[HSE06 ΔSCF on r²SCAN+rVV10 geometries] monoclinic HfO2(001) after amination, with bridge-bonded NH2 at 3.8 nm⁻² and bridge-bonded OH at 3.8 nm⁻², P atom (bonded to 3 H, and to Hf of the surface) of intact adsorbed PH3, surface coverage 0.95 nm⁻² (remark: its lab check passed, but had no case like this; the surface is metastable, as it has a lower form): P 2p3/2 core-level binding energy (CLBE, from the surface's pre-adsorption vacuum level, aligned to one measured peak) = 136.17 eV